compound; case; theory; remark; areal density of contacts from the film's Sc to the electrode's Co [per nm²]; shortest length of contacts from the film's Sc to the electrode's Co [Å]; mean length of contacts from the film's Sc to the electrode's Co [Å]; areal density of contacts from the film's Al to the electrode's Co [per nm²]; shortest length of contacts from the film's Al to the electrode's Co [Å]; mean length of contacts from the film's Al to the electrode's Co [Å]
a shorted capacitor of wurtzite Al0.75Sc0.25N (0001) between Co(0001) electrodes; 8 cation planes thick, ordered alloy with zigzag chains of the rarer cation, hcp Co strained to fit the film, abrupt single-domain model, at the interface that the polarization points toward; r2SCAN+rVV10; "not checked against measurements; an electrode reconstructed"; 19.5; 2.54; 3.23; 16.7; 2.65; 2.70